{"formula": "aluminum nitride", "case": "V_Al–C_N center, charge -1, spin 1/2, about Cs symmetry, nucleus: Al with 3 N at 1.87 to 1.92 Å and 1 C at 1.94 Å, 3.12 Å from the atom with the most spin", "xc": "PBEsol on HSE06 geometries", "remark": "this charge is never the stable one; the isotropic part lacks core polarization", "²⁷Al isotropic hyperfine coupling constant [MHz]": 5.76, "²⁷Al dipolar hyperfine coupling b (A∥ = a_iso + 2b) [MHz]": -0.66}